formula & case & functional & remark & result \\
\hline
t-HfO2 (100) slab in vacuum (P42/nmc, 8 cation layers) & indexed on a 3.6 × 3.6 × 5.2 Å cell, 2×1 cell, bare & r²SCAN+rVV10 & not checked against measurements; it may have no barrier to the lower form; only metastable; the k-mesh can miss a band edge & bulk-referenced EA on the higher-vacuum-level side of the slab 3.57 eV; electron affinity E_vac − EC (bulk EC, lower of the two faces' vacuum levels) 1.97 eV \\
polar o-phase (Pca21) ZrO2 (011) film with 8 layers of metal ions and vacuum on both sides & polar axis c, with 3 H2O taken up on each face and 1 × (H⁺ taken off on the positive face and H⁺ added on the negative face) per 38 Å² cell & one-shot HSE06 on r²SCAN+rVV10 orbitals and geometries & not checked against measurements; some molecules are loosely bound and turn easily; sensitive to the arrangement of H; the k-mesh can miss a band edge & P+ surface electron affinity 1.11 eV \\
anatase TiO2 (110) (bulk I41/amd, free-standing slab, 12 cation layers) & with 3 H2O taken up on each face per 25 Å² cell & one-shot HSE06 on r²SCAN+rVV10 orbitals and geometries & not checked against measurements; some molecules are loosely bound and turn easily; sensitive to the arrangement of H; one-shot gaps come out too wide in this compound; the k-mesh can miss a band edge & bulk-referenced EA on the higher-vacuum-level side of the slab 2.81 eV; electron affinity E_vac − EC (bulk EC, lower of the two faces' vacuum levels) 2.76 eV \\
t-Hf0.5Zr0.5O2 (101) slab in vacuum (P42/nmc, 5 cation layers) & indexed on a 3.6 × 3.6 × 5.2 Å cell, Hf and Zr in alternate planes, with 4 HF taken up on each face per 45 Å² cell & one-shot HSE06 on r²SCAN+rVV10 orbitals and geometries & not checked against measurements; it may have no barrier to the lower form; sensitive to the arrangement of H; only metastable; the k-mesh can miss a band edge & electron affinity of the surface with the higher vacuum level 1.62 eV; electron affinity χ at the face with the lower vacuum level 1.40 eV \\